First-principles data

When ZnSeO3 (Pbca, No. 61) is calculated with r2SCAN (remark: without LO-TO splitting), the highest phonon wavenumber at q = 0 (without LO–TO splitting) is 862 cm-1.
When Lu2MoO6 (I4_1/acd, No. 142) is calculated with r2SCAN (remark: has imaginary modes; without LO-TO splitting), the highest phonon wavenumber at q = 0 (without LO–TO splitting) is 911 cm-1.
When SrRuO3 (Pnma, No. 62) is calculated with r2SCAN (remark: without LO-TO splitting), the highest phonon wavenumber at q = 0 (without LO–TO splitting) is 627 cm-1.
We ran r2SCAN+rVV10 on Ba2InTiS5 (Cmc2_1, No. 36) (remark: without LO-TO splitting) and found that its highest phonon wavenumber at q = 0 (without LO–TO splitting) is 368 cm-1.
We ran r2SCAN on Cs3(B12H12)Cl (R-3m, No. 166) (remark: without LO-TO splitting) and found that its highest phonon wavenumber at q = 0 (without LO–TO splitting) is 2606 cm-1.
We ran r2SCAN on YbAl2S4 (Cccm, No. 66) (remark: without LO-TO splitting) and found that its highest phonon wavenumber at q = 0 (without LO–TO splitting) is 522 cm-1.
We ran r2SCAN+rVV10 on Gd2GeI2 (P-3m1) (remark: without LO-TO splitting) and found that its highest phonon wavenumber at q = 0 (without LO–TO splitting) is 196 cm-1.
We ran r2SCAN+U on Sr2FeNbO6 (P2_1/c, No. 14) (remark: without LO-TO splitting) and found that its highest phonon wavenumber at q = 0 (without LO–TO splitting) is 817 cm-1.